Task: estimate the binary-encounter-Bethe (BEB) theory on Hartree-Fock orbitals with an ωB97M-V threshold result for gaseous SnCl2(NH3) (name: amminedichlorotin) (remark: this method missed its lab check).
Answer: total electron ionization (EI) cross-section maximum 13.5 Å²

Task: estimate the binary-encounter-Bethe (BEB) theory on G0W0 levels//ωB97X-D3(BJ) result for gaseous Ru(OAc) (name: (acetato)ruthenium) (remark: not checked against measurements).
Answer: total electron ionization (EI) cross-section maximum 15.8 Å² and electron energy at the ionization cross section maximum 79 eV

Task: estimate the binary-encounter-Bethe (BEB) theory on Hartree-Fock orbitals with an ωB97M-V threshold result for gaseous AsHCl2 (name: dichloroarsine) (remark: this method missed its lab check).
Answer: total electron ionization (EI) cross-section maximum 10.1 Å²

Q: What does binary-encounter-Bethe (BEB) theory on G0W0 levels//ωB97X-D3(BJ) give for gaseous LaBr2 (name: lanthanum dibromide) (remark: not checked against measurements)?
A: The total electron ionization (EI) cross-section maximum is 16.0 Å² and the electron energy at the ionization cross section maximum is 55 eV.

Q: What does binary-encounter-Bethe (BEB) theory on G0W0 levels//ωB97X-D3(BJ) give for gaseous MoOF (name: fluorooxomolybdenum) (remark: not checked against measurements)?
A: The total electron ionization (EI) cross-section maximum is 7.71 Å² and the electron energy at the ionization cross section maximum is 90 eV.

Task: estimate the binary-encounter-Bethe (BEB) theory on Hartree-Fock orbitals with an ωB97M-V threshold result for gaseous PMe2 (name: dimethylphosphorus) (remark: this method missed its lab check).
Answer: total electron ionization (EI) cross-section maximum 9.75 Å²

Q: What does binary-encounter-Bethe (BEB) theory on G0W0 levels//ωB97X-D3(BJ) give for gaseous CH2=C=O (name: ketene) (remark: this method missed its lab check)?
A: The total electron ionization (EI) cross-section maximum is 5.69 Å².

Q: What does binary-encounter-Bethe (BEB) theory on G0W0 levels//ωB97X-D3(BJ) give for gaseous ZrFCl2 (name: dichlorofluorozirconium) (remark: not checked against measurements)?
A: The total electron ionization (EI) cross-section maximum is 12.3 Å² and the electron energy at the ionization cross section maximum is 74 eV.

Task: estimate the binary-encounter-Bethe (BEB) theory on Hartree-Fock orbitals with an ωB97M-V threshold result for gaseous AsH2(NCO) (name: (isocyanato)arsine) (remark: this method missed its lab check).
Answer: total electron ionization (EI) cross-section maximum 8.24 Å²

Q: What does binary-encounter-Bethe (BEB) theory on Hartree-Fock orbitals with an ωB97M-V threshold give for gaseous SiHMe3 (name: trimethylsilane) (remark: this method missed its lab check)?
A: The total electron ionization (EI) cross-section maximum is 12.6 Å².

Q: What does binary-encounter-Bethe (BEB) theory on G0W0 levels//ωB97X-D3(BJ) give for gaseous SiH2(PMe3) (name: dihydrido(trimethylphosphine)silicon) (remark: this method missed its lab check)?
A: The total electron ionization (EI) cross-section maximum is 18.6 Å².

Q: What does binary-encounter-Bethe (BEB) theory on Hartree-Fock orbitals with an ωB97M-V threshold give for gaseous ZnEt(iBu) (name: ethyl(isobutyl)zinc) (remark: this method missed its lab check)?
A: The total electron ionization (EI) cross-section maximum is 19.2 Å².